DFT results

[MS-PBEl] YMoO3 in Pnma (remark: not the ground state): calculated bandgap energy = 0.4 eV
[HSE12s+SOC] YRuGa in P-6m2: D(E) averaged from about 0.2 eV below to about 0.2 eV above EF = 0.535 states/eV per atom, average vF = 5.841 10⁵ m/s
[PBEsol] Zr4Si2CN in P-3m1: formation energy = -1.1 eV/atom
[PET-OMat-S (machine-learned potential)] ordered Cd0.2Hg0.6Zn0.2S in R3m: formation energy = -0.3 eV/atom
[r2SCAN] AlSbAs2 in Cm: cell volume per atom = 23 Å3/atom
[HSE06] ordered In0.25Ga0.5Al0.25P in I-42m: calculated bandgap energy = 2.3 eV
[PET-OMAD-S (machine-learned potential)] Rb2LiIrI2Br4 in C2/m: formation energy = -1.2 eV/atom
[HSE06] Ir2Ag3 in R-3m (remark: without LO-TO splitting): highest optical phonon frequency at Γ = 181 1/cm
[OFR2] TiCoAgCu in P4mm, 8 GPa: D(E) averaged from about 0.2 eV below to about 0.2 eV above EF = 0.894 states/eV per atom, average vF = 2.109 10⁵ m/s
[HSE06] V5Mg in Cmmm: calculated bandgap energy = 0.0 eV
[MS2] TaTiSi4 in Cm: D(E) averaged from about 0.2 eV below to about 0.2 eV above EF = 0.416 states/eV per atom
[HSE06] Mo2PdSi3 in Amm2: lowest Γ-point phonon frequency excluding acoustic modes (imaginary reported as negative) = 48.73 1/cm
[r2SCAN] BaPdGe3 in I4mm, uniaxial strain ε = -3% along [110] (remark: without LO-TO splitting): highest optical phonon frequency at Γ = 208 1/cm
[DD-r2SCANH] K2ZnGeO4 in I-4: calculated lowest direct bandgap = 6.609 eV
[PBEsol] InAlO3 in R3m: CBM effective mass = 0.26 m_e
[r2SCAN+D3(BJ)] Sr2Ag2AsPO8 in Amm2: calculated lowest direct bandgap = 2.974 eV
[LDA] alpha-AgGaO2 in R-3m, 10 GPa: calculated bandgap energy = 0.8 eV; vs measured: AgGaO2 (α, delafossite, R-3m) at ambient pressure: band gap 2.38 eV
[SCAN] ordered In0.2Ga0.8As0.8Sb0.2 in Imm2 (remark: doubtful: it includes the strain energy of another functional's geometry): formation energy = -0.3 eV/atom
[r2SCAN+D3(BJ)-ATM] arsenopyrite-type IrN2: cell volume per atom = 9 Å3/atom
[PBEsol+D3(BJ)] KBaSb in F-43m (remark: doubtful): directionally averaged hole effective mass (harmonic mean) = 0.999 m_e
[PET-OMat-S (machine-learned potential)] YLu2Cd3 in P-3m1: polycrystalline shear wave velocity = 1.849 km/s, θD from elastic constants = 209.1 K
[HSE06+D3(BJ)] InSnSe3 in P-31m: calculated bandgap energy = 0.7 eV
[r2SCAN] ordered CsBa0.5Sr0.5F3 in Fm-3m: D_calc = 4.246 g/cm^3, average nearest-neighbor distance = 2.612 Å, a = 9.817 Å, average distance d_avg from Cs to the 12 nearest atoms = 3.472 Å
[TASK] Cd3ZnTe4 in Pmm2: CBM effective mass = 0.13 m_e